DFT results

* CsCl-type AlIr, -1.5% (001) biaxial strain: optB86b-vdW resistivity times mean free path, ρλ (along c) 10.36 10⁻¹⁶ Ω m², energy relative to the unstrained cell 5.130 meV/atom, mean in-plane stress, positive in tension -3.586 GPa
* RuO2 (P42/mnm), +1% uniaxial strain along [001]: PBEsol resistivity times mean free path, ρλ (along c) 11.39 10⁻¹⁶ Ω m², energy relative to the unstrained cell 1.299 meV/atom, uniaxial stress, positive in tension 4.246 GPa
* rock-salt zirconium carbide (Fm-3m), +2.25% (001) biaxial strain: r2SCAN resistivity times mean free path, ρλ (along c) 34.10 10⁻¹⁶ Ω m², energy relative to the unstrained cell 20.21 meV/atom, mean in-plane stress, positive in tension 10.46 GPa
* beryllium (P6<sub>3</sub>/mmc): LDA resistivity times mean free path, ρλ (along c) 25.66 10⁻¹⁶ Ω m²
* AgCuTi<sub>2</sub> (P4/mmm): PBEsol resistivity times mean free path, ρλ (along c) 11.20 10⁻¹⁶ Ω m²
* gamma-CuTi-type AgTi, -1.5% (001) biaxial strain: PBEsol resistivity times mean free path, ρλ (along c) 16.86 10⁻¹⁶ Ω m², mean in-plane stress, positive in tension -2.365 GPa
* Pt<sub>5</sub>Y (P6/mmm): PBEsol resistivity times mean free path, ρλ (along c) 6.551 10⁻¹⁶ Ω m²
* TaVSi (P3m1): PBEsol resistivity times mean free path, ρλ (along c) 16.39 10⁻¹⁶ Ω m²
* TiHfN<sub>2</sub> (P-6m2), lattice parameters set to HfZrN<sub>2</sub> values: PBEsol resistivity times mean free path, ρλ (along c) 8.979 10⁻¹⁶ Ω m²
* Ti<sub>2</sub>TaC<sub>3</sub> (P-3m1): PBEsol resistivity times mean free path, ρλ (along c) 11.26 10⁻¹⁶ Ω m²
* Al<sub>3</sub>Ru<sub>2</sub> (I4/mmm), lattice parameters set to W<sub>2</sub>Al<sub>3</sub> values: PBEsol resistivity times mean free path, ρλ (along c) 49.83 10⁻¹⁶ Ω m²
* molybdenum diboride (P6/mmm), lattice parameters set to VB<sub>2</sub> values: r2SCAN resistivity times mean free path, ρλ (along c) 4.095 10⁻¹⁶ Ω m²
* NaTl-type lithium aluminide, +3% strain applied along the [111] axis: PW91 resistivity times mean free path, ρλ (along c) 25.18 10⁻¹⁶ Ω m², energy relative to the unstrained cell 4.390 meV/atom, uniaxial stress, positive in tension 3.007 GPa
* CdTi<sub>2</sub> (I4/mmm), (001) biaxial strain, ε<sub>∥</sub> = +1.6%, ε<sub>⊥</sub> = 0: r2SCAN resistivity times mean free path, ρλ (along c) 34.66 10⁻¹⁶ Ω m², energy relative to the unstrained cell 6.503 meV/atom, mean in-plane stress, positive in tension 3.519 GPa
* MoGeSi (I4mm): PBE resistivity times mean free path, ρλ (along c) 45.76 10⁻¹⁶ Ω m²
* Ti2In (I4/mmm): PBEsol resistivity times mean free path, ρλ (along c) 14.07 10⁻¹⁶ Ω m²